Calculated properties

Within SCAN+rVV10, LiInO2 (#122) is found to have a formation energy from the elements of -1.9 eV atom⁻¹.
Within PET-OMat-S (machine-learned potential), NiCu2Sn4 (#12) is found to have a formation energy from the elements of -0.1 eV atom⁻¹.
Na2Al2OSe3 (#5) was studied in BLYP (remark: doubtful: it includes the strain energy of another functional's geometry), where its formation energy from the elements equals -1.6 eV atom⁻¹.
Within HSE06, WMoAgAl9 (P312) (remark: doubtful: it includes the strain energy of another functional's geometry) is found to have a formation energy from the elements of -0.1 eV atom⁻¹.
Within r²SCAN, Sc3BrCl2I6 (#8) (remark: doubtful: it includes the strain energy of another functional's geometry) is found to have a formation energy from the elements of -1.7 eV atom⁻¹.
NbRuBi (#216) was studied in PET-MAD-S 1.6 (machine-learned potential), where its formation energy from the elements equals -0.2 eV atom⁻¹.
RuRh2Ag (#123) was studied in MACE-MPA-0 (machine-learned potential), where its formation energy from the elements equals 0.1 eV atom⁻¹.
Within PET-MAD-S 1.6 (machine-learned potential), BaAl3Si (I4mm) is found to have a formation energy from the elements of -0.3 eV atom⁻¹.
Ni5Pb (#155) was studied in AM05, where its formation energy from the elements equals 0.1 eV atom⁻¹.
Within RPA@r²SCAN, SrTiF6 (#166) is found to have a formation energy from the elements of -3.8 eV atom⁻¹.
RbLi2SeCl (#107) was studied in GGA-PBEsol, where its formation energy from the elements equals -1.5 eV atom⁻¹.
Within HSE06, Fr2Na3I5 (C2/m) is found to have a formation energy from the elements of -1.5 eV atom⁻¹.
Within TPSS, K2HfRuO6 (Fm-3m) (remark: doubtful: the cells may be in different spin or electronic states, so their differences needn't come from the stated change) is found to have a formation energy from the elements of -1.9 eV atom⁻¹.
Within PET-OMat-S (machine-learned potential), Nb2TaRh (#123) is found to have a formation energy from the elements of -0.2 eV atom⁻¹.
Within PET-MAD-S 1.6 (machine-learned potential), Cu2ZnI4 (#121) is found to have a formation energy from the elements of -0.5 eV atom⁻¹.
BaAg2SnS3Se (#1) was studied in GGA-PBEsol, where its formation energy from the elements equals -0.8 eV atom⁻¹.